First-principles data

Calculations on the (110) surface plane of Ce2Ru2Al intermetallic (Cmce, #64) (10.1 Å thick film) with HSE06 yield a calculated energy band gap of 0.00 eV. With PBEsol+SOC, we obtain for Mn3Co5Ni2 intermetallic (P4mm, #99) (remark: not the ground state) a D(E) averaged from about 0.4 eV below to about 0.4 eV above E_F of 1.412 states/eV per atom, a largest atomic spin magnetic moment of 1.641 Bohr magnetons and a maximum absolute site-resolved orbital moment m_orb of 0.075 Bohr magnetons. Calculations on the point defect Cl(Se) (site 4 of 5) in Mo4ReS5Se5 (P1, #1) (substitution level 1/10) with PBEsol+DMFT yield a largest screened d-shell local moment in the paramagnetic phase of 0.421 Bohr magnetons and a maximum short-time (τ = 0) d-shell moment of 1.786 Bohr magnetons. Calculations on the (110) surface plane of Cs2ThH2S4 (P-1, #2) (6.5 Å thick film) with optPBE-vdW yield a calculated energy band gap of 2.26 eV. With HISS, we obtain for a film, in (10-10) orientation, of cesium molybdenum telluride CsMo3Te3 (t ≈ 9 Å, outermost Cs atoms replaced with Rb) a calculated energy band gap of 0.00 eV. Calculations on Zn incorporated on the B sublattice (next to 2 N) in tetragonal B$_{5}$N$_{2}$P$_{2}$As (No. 119) (1 in 25) with PET-OMat-S (machine-learned potential) yield a substitution energy E_sub of 0.05 eV. Calculations on the (001) surface plane of FeSeS (P213, #198) (5.5 Å thick film) with HSE06 yield a CBM depth below vacuum of 3.28 eV. Calculations on the point defect C(i)^{0} in MgCu6Al intermetallic (P-6m2, #187) (24-atom supercell) with r²SCAN yield a maximum atomic displacement in the host lattice of 0.253 angstrom. Calculations on the (100) surface plane of magnesium iridium germanide MgIrGe (P4/nmm, #129) (12.2 Å thick film) with HSE12 yield a D(E) averaged from about 0.2 eV below to about 0.2 eV above E_F of 0.286 states/eV per atom. Calculations on the point defect Sn(Cr) in AlB2-type chromium diboride (P6/mmm, #191) (dopant: Sn, 25%) with r2SCAN+SOC yield a D(E) averaged from about 0.4 eV below to about 0.4 eV above E_F of 0.339 states/eV per atom, a net spin magnetic moment per cell of 7.358 Bohr magnetons, a largest atomic spin magnetic moment of 2.602 Bohr magnetons and a maximum absolute site-resolved orbital moment m_orb of 0.017 Bohr magnetons. With MACE-MPA-0+D3(BJ) (machine-learned potential), we obtain for the sodium zinc gallium oxide NaZn2GaO4 (I-42m, #121) a volume per atom of 12.6 Å³ per atom. Calculations on Rh3Pt5 intermetallic (C2, #5) with TM yield a D(E) averaged from about 0.4 eV below to about 0.4 eV above E_F of 1.583 states/eV per atom. With PBEsol, we obtain for the vanadium tungsten cobalt germanide V3WCo4Ge4 (Pm, #6) a volume per atom of 12.6 Å³ per atom. With r²SCAN, we obtain for ordered Hg0.2Zn0.8Te (Imm2, #44) a calculated energy band gap of 1.13 eV. Calculations on the point defect V(Ge)^{0} (site 3 of 7) in ordered Ge3.5Si1.5C2 (Cm, #8) (42-atom supercell) with r²SCAN yield an average nearest-neighbor outward relaxation at the defect site of 0.371 angstrom and a maximum atomic displacement in the host lattice of 0.475 angstrom. Calculations on the (001) surface plane of monoclinic zirconia (P21/c, #14) (7.8 Å thick film) with r²SCAN (remark: doubtful: it includes the strain energy of another functional's geometry) yield a surface energy σ of 1.49 J/m2. When ZrO2 (monoclinic, P21/c) is measured, the mean surface energy is 2.9 J/m² (surface enthalpy, hydrated surface, averaged over facets, calorimetry on nanoparticles). Calculations on a neutral B interstitial in Pd12AgSn3 (P4/mmm) (32-atom cell) with optB88-vdW (remark: doubtful) yield a D(E) averaged from about 0.4 eV below to about 0.4 eV above E_F of 0.522 states/eV per atom. With r²SCAN, we obtain for a neutral Mo vacancy (12-fold site) in WMo (R3) (32-atom cell) an average nearest-neighbor outward relaxation at the defect site of -0.048 angstrom and a maximum atomic displacement in the host lattice of 0.056 angstrom. With r²SCAN, we obtain for the point defect Cl(Se) (next to 1 Mn, 1 Nb and 2 V) in niobium vanadium manganese selenide NbVMnSe4 (P1, #1) (substitution level 1/16) (remark: doubtful: the cells may differ in a second way, such as a distortion that only some of them made, so their differences needn't come from the stated change) a D(E) averaged from about 0.4 eV below to about 0.4 eV above E_F of 0.274 states/eV per atom. With PBEsol, we obtain for MgCdSTe (R3m) a volume per atom of 28.4 Å³ per atom. Calculations on the point defect S(O) (next to 2 Al and 2 Mg) in magnesium aluminate (Cmcm, #63) (substitution level 1/40) with MACE-MPA-0 (machine-learned potential) yield a substitution energy E_sub of 5.87 eV. Calculations on the (001) surface of TaTi2O6 (P42/mnm) (4.5 Å film) with r²SCAN yield an IP of 4.21 eV. With r²SCAN, we obtain for the point defect Mg(Sc) (site 2 of 2) in scandium lead hafnium oxide Sc2PbHfO6 (R3, #146) (substitution level 1/8) an a-axis lattice constant of 5.532 angstrom, a c lattice constant of 14.61 angstrom, an average bond length at the dopant site (6 nearest neighbors) of 2.158 angstrom and a per-atom volume change ΔV/V_0 of -0.857 %. Calculations on the point defect Au(Se)^{0} (next to 3 Au, 2 Ba and 1 Sc) in barium scandium gold selenide BaScAuSe3 (P21/m, #11) (24-atom supercell, referenced to the pure elements) with vdW-DF (remark: doubtful: it includes the strain energy of another functional's geometry) yield a formation energy of 1.56 eV.